DFT results

GaAlAs2 (P-4m2) with Cd on 6.25% of the Ga sites (6.8×10²⁰ cm⁻³) (ordered alloy, periodic array of neutral dopants, at the undoped r2SCAN lattice, no spin-orbit coupling) was studied in TASK on r²SCAN geometries (remark: not checked against measurements), where its Fermi-surface band velocity as a fraction of the undoped band's, corrected for folding by the dopant superlattice equals 0.93, its unfolded spectral weight at the Fermi wave vector kF equals 85 %, its Cd band character at EF equals 4.4 % and its percentage contribution of the replaced atom to the undoped band at the Fermi level equals 0.9 %.
hexagonal wurtzite CdSe (P6₃mc) containing 4.9×10²⁰ I per cm³ on Se sites, 2.78% of them (ordered neutral dopants, r2SCAN+rVV10 lattice parameters of the pristine host, spin-orbit coupling neglected) was studied in TASK on r²SCAN geometries (remark: not checked against measurements), where its Fermi-surface band velocity as a fraction of the undoped band's, corrected for folding by the dopant superlattice equals 1, its unfolded spectral weight at the Fermi wave vector kF equals 99 %, its I band character at EF equals 1.0 % and its percentage contribution of the replaced atom to the undoped band at the Fermi level equals 1.3 %.
rhombohedral (R3m) InGaZnO4 in which 4% of the Zn is replaced by Ge ([Ge] = 4.9×10²⁰ cm⁻³) (crystal with separate Ga and Zn layers, neutral dopants in a periodic supercell, undoped r2SCAN lattice parameters, without SOC) was studied in LAK on r²SCAN geometries (remark: not checked against measurements), where its Fermi-surface band velocity as a fraction of the undoped band's, corrected for folding by the dopant superlattice equals 1.04, its unfolded spectral weight at the Fermi wave vector kF equals 95 %, its Ge band character at EF equals 0.9 % and its percentage contribution of the replaced atom to the undoped band at the Fermi level equals 0.3 %.
Within HSE06 on r²SCAN+rVV10 geometries, Nb-doped 2H-MoTe2 (P63/mmc) with 4.17% of Mo sites substituted (5.4×10²⁰ cm⁻³) (layered bulk, periodic dopants (q = 0), undoped r2SCAN+rVV10 cell, w/o SOC) (remark: not checked against measurements) is found to have a Fermi-surface band velocity as a fraction of the undoped band's, corrected for folding by the dopant superlattice of 0.98, an unfolded spectral weight at the Fermi wave vector kF of 84 %, a Nb band character at EF of 4.9 % and a percentage contribution of the replaced atom to the undoped band at the Fermi level of 2.9 %.
BAs (F-43m) with Sn on 6.25% of the B sites (2.3×10²¹ cm⁻³) (periodic array of neutral dopants, at the undoped r2SCAN lattice, no spin-orbit coupling) was studied in HSE06 on r²SCAN geometries (remark: not checked against measurements), where its Fermi-surface band velocity as a fraction of the undoped band's, corrected for folding by the dopant superlattice equals 0.99, its unfolded spectral weight at the Fermi wave vector kF equals 85 %, its Sn band character at EF equals 10 % and its percentage contribution of the replaced atom to the undoped band at the Fermi level equals 2.8 %.
Within r²SCAN, bulk SnO2 (P42/mnm) in which Se substitutes for 3.12 mol% of the O (dopant density 1.7×10²¹ cm⁻³) (dopants neutral and periodically arranged, cell fixed at undoped r2SCAN, Wyckoff site symmetry m, no SOC) (remark: not checked against measurements; another form is close in energy, and other methods may prefer it) is found to have a doped-to-undoped conduction band velocity ratio at the filling level for one electron per dopant, corrected for supercell band folding of 0.97, a spectral weight of the unfolded conduction band at the level corresponding to one electron per dopant of 93 %, a contribution of selenium orbitals to the conduction band at the hypothetical Fermi surface for one electron per dopant of 2.6 % and a contribution of the replaced host atom to the conduction band before doping, at the Fermi level for one electron per dopant of 1.5 %.
AlAs (F-43m) with Cd on 6.25% of the Al sites (1.4×10²¹ cm⁻³) (periodic array of neutral dopants, at the undoped r2SCAN lattice, no spin-orbit coupling) was studied in r²SCAN (remark: not checked against measurements; the mass is rough, as the band is strongly mixed), where its Fermi-surface band velocity as a fraction of the undoped band's, corrected for folding by the dopant superlattice equals 0.96.
Within r²SCAN, InSb (space group F-43m) doped with 2.3×10²⁰ cm⁻³ C occupying 1.56% of the Sb sublattice (ordered neutral dopants, r2SCAN+rVV10 lattice parameters of the pristine host, spin-orbit coupling neglected) (remark: not checked against measurements) is found to have a Fermi-surface band velocity as a fraction of the undoped band's, corrected for folding by the dopant superlattice of 0.98, an unfolded spectral weight at the Fermi wave vector kF of 97 %, a C band character at EF of 0.5 % and a percentage contribution of the replaced atom to the undoped band at the Fermi level of 1.2 %.
Within r²SCAN on r²SCAN+rVV10 geometries, P-doped 2H-MoS2 (P63/mmc) with 1.56% of S sites substituted (5.8×10²⁰ cm⁻³) (layered bulk, periodic dopants (q = 0), undoped r2SCAN+rVV10 cell, w/o SOC) (remark: not checked against measurements) is found to have a Fermi-surface band velocity as a fraction of the undoped band's, corrected for folding by the dopant superlattice of 0.93, an unfolded spectral weight at the Fermi wave vector kF of 80 %, a P band character at EF of 5.7 % and a percentage contribution of the replaced atom to the undoped band at the Fermi level of 0.5 %.
Within TASK on r²SCAN geometries, R3m-phase InGaZnO4 doped on the Zn site at Pb/(Pb + Zn) = 11.1 at.% (1.4×10²¹ Pb atoms/cm³) (crystal with separate Ga and Zn layers, neutral dopants in a periodic supercell, undoped r2SCAN lattice parameters, without SOC) (remark: not checked against measurements) is found to have a doped-to-undoped conduction band velocity ratio at the filling level for one electron per dopant, corrected for supercell band folding of 0.93, a spectral weight of the unfolded conduction band at the level corresponding to one electron per dopant of 86 %, a contribution of lead orbitals to the conduction band at the hypothetical Fermi surface for one electron per dopant of 2.3 % and a contribution of the replaced host atom to the conduction band before doping, at the Fermi level for one electron per dopant of 0.8 %.
cubic BN (F-43m) with Sn on 1.56% of the B sites (1.3×10²¹ cm⁻³) (periodic array of neutral dopants, at the undoped r2SCAN lattice, no spin-orbit coupling) was studied in r²SCAN (remark: not checked against measurements), where its Fermi-surface band velocity as a fraction of the undoped band's, corrected for folding by the dopant superlattice equals 0.95, its unfolded spectral weight at the Fermi wave vector kF equals 95 %, its Sn band character at EF equals 7.5 % and its percentage contribution of the replaced atom to the undoped band at the Fermi level equals 0.9 %.
Within r²SCAN, ZnTe (space group F-43m) doped with 2.8×10²⁰ cm⁻³ P occupying 1.56% of the Te sublattice (ordered neutral dopants, r2SCAN+rVV10 lattice parameters of the pristine host, spin-orbit coupling neglected) (remark: not checked against measurements) is found to have a Fermi-surface band velocity as a fraction of the undoped band's, corrected for folding by the dopant superlattice of 0.98, an unfolded spectral weight at the Fermi wave vector kF of 97 %, a P band character at EF of 2.0 % and a percentage contribution of the replaced atom to the undoped band at the Fermi level of 1.3 %.
Within TASK on r²SCAN geometries, In2O3:P (Ia-3, 6.25% of In sites, [P] = 1.9×10²¹ cm⁻³) (periodic supercell, dopant charge state q = 0, site next to 6 O, undoped r2SCAN cell parameters, site point group 2, SOC not included) (remark: not checked against measurements; the host is distorted throughout the cell) is found to have a Fermi-surface band velocity as a fraction of the undoped band's, corrected for folding by the dopant superlattice of 0.97, an unfolded spectral weight at the Fermi wave vector kF of 72 %, a P band character at EF of 0.9 % and a percentage contribution of the replaced atom to the undoped band at the Fermi level of 3.3 %.
MgZnO2 (Pmc2₁) with 3.12% Ga on the Zn site, 6.6×10²⁰ Ga atoms/cm³ (neutral dopants arranged periodically in an ordered alloy, fixed undoped r2SCAN cell, without spin-orbit interaction) was studied in TASK on r²SCAN geometries (remark: not checked against measurements), where its Fermi-surface band velocity as a fraction of the undoped band's, corrected for folding by the dopant superlattice equals 1, its unfolded spectral weight at the Fermi wave vector kF equals 98 %, its Ga band character at EF equals 3.1 % and its percentage contribution of the replaced atom to the undoped band at the Fermi level equals 1.1 %.
Within LAK on r²SCAN geometries, Mg-doped GaAlAs2 (P-4m2, 1.4×10²¹ cm⁻³, 12.5% of Ga sites substituted) (neutral dopants arranged periodically in an ordered alloy, fixed undoped r2SCAN cell, without spin-orbit interaction) (remark: not checked against measurements) is found to have a Fermi-surface band velocity as a fraction of the undoped band's, corrected for folding by the dopant superlattice of 0.91, an unfolded spectral weight at the Fermi wave vector kF of 83 %, a Mg band character at EF of 1.4 % and a percentage contribution of the replaced atom to the undoped band at the Fermi level of 2.0 %.
Within LAK on r²SCAN geometries, ZnTe (space group F-43m) doped with 5.6×10²⁰ cm⁻³ I occupying 3.12% of the Te sublattice (ordered neutral dopants, r2SCAN+rVV10 lattice parameters of the pristine host, spin-orbit coupling neglected) (remark: not checked against measurements) is found to have a Fermi-surface band velocity as a fraction of the undoped band's, corrected for folding by the dopant superlattice of 0.97, an unfolded spectral weight at the Fermi wave vector kF of 95 %, an I band character at EF of 2.9 % and a percentage contribution of the replaced atom to the undoped band at the Fermi level of 1.4 %.
Within TASK on r²SCAN+rVV10 geometries, Nb-doped HfS2 (P3̅m1), 2.08% Nb_Hf, 3.1×10²⁰ cm⁻³ (bulk layered crystal, periodic array of neutral dopants, at the undoped r2SCAN+rVV10 lattice, site symmetry 2/m, no spin-orbit coupling) (remark: not checked against measurements; another form is close in energy, and other methods may prefer it) is found to have a doped-to-undoped conduction band velocity ratio at the filling level for one electron per dopant, corrected for supercell band folding of 0.98, a spectral weight of the unfolded conduction band at the level corresponding to one electron per dopant of 89 %, a contribution of niobium orbitals to the conduction band at the hypothetical Fermi surface for one electron per dopant of 4.2 % and a contribution of the replaced host atom to the conduction band before doping, at the Fermi level for one electron per dopant of 1.7 %.
Within r²SCAN, hexagonal wurtzite CdS (P6₃mc) containing 2.8×10²⁰ Br per cm³ on S sites, 1.39% of them (ordered neutral dopants, r2SCAN+rVV10 lattice parameters of the pristine host, spin-orbit coupling neglected) (remark: not checked against measurements) is found to have a Fermi-surface band velocity as a fraction of the undoped band's, corrected for folding by the dopant superlattice of 1, an unfolded spectral weight at the Fermi wave vector kF of 99 %, a Br band character at EF of 0.6 % and a percentage contribution of the replaced atom to the undoped band at the Fermi level of 0.7 %.